DFT results

formula	space group	system	functional	remark	result
Ru₁₀CuRh₅Pt₄	Pm, #6	closely spaced impurity pair	DFT-HSE06	doubtful: it includes the strain energy of another functional's geometry	pair association energy (negative favors association) 0.148 eV
NbMnIrAl	F-43m	-	PBEsol+DMFT	-	maximum dynamically screened moment of a d shell in the paramagnetic state 0.089 μB; largest instantaneous d-electron local moment 1.781 μB; effective mass enhancement 1.217
NbW₃Mo₂	P4/mmm, #123	-	DFT-PBEsol	-	density of states N(E) averaged over approximately EF ± 0.2 eV 0.475 states/eV per atom; Voigt–Reuss–Hill shear modulus 131.6 GPa; VRH-averaged elastic modulus E 342.0 GPa; single-crystal elastic constant C11 500.1 GPa; single-crystal elastic constant C12 180.2 GPa; single-crystal elastic constant C13 172.6 GPa
LaPtGa₂Al (100) surface	Imm2, #44	8.5-Å-thick slab	BEEF-vdW	doubtful	density of states N(E) averaged over approximately EF ± 0.2 eV 0.643 states/eV per atom
Nb₈V₂Mo	-	thin (100)-oriented layer, around 8 Å in thickness, indices relative to the ordered structure's axes	optB88-vdW	-	workfunction 4.15 eV
cerium diphosphide	P2₁/c, #14	-	BEEF-vdW	-	maximum atom-resolved spin moment 0.579 μB
GeBi2Sb2Te7	P-3m1	Br substituting for Te (next to 3 Sb), 1 in 21	rev-vdW-DF2	doubtful	substitution energy -0.29 eV
La₂Ru₂Al (100) surface	Immm, #71	6.0-Å-thick slab	DFT-HSE06	doubtful: it includes the strain energy of another functional's geometry	specific surface energy 1.16 J/m²
Ca₃Mg₂Ag	P4/mmm, #123	-	DFT-HSE06	-	density of states N(E) averaged over approximately EF ± 0.4 eV 0.625 states/eV per atom
CuSe₂Cl	P2₁/c, #14	2D slab, 2 layers thick	r2SCAN+D3(BJ)	-	electron band mass 1.12 m_e
orthorhombic beryllium silicon nitride	Pna2₁, #33	vanadium dopant on a Si site, 1 out of 8	r2SCAN+rVV10	doubtful: it includes the strain energy of another functional's geometry	substitution energy 2.15 eV
W₂IrRh	P4/mmm, #123	-	DFT-PBEsol	without LO-TO splitting	ω_max(Γ) 192 cm-1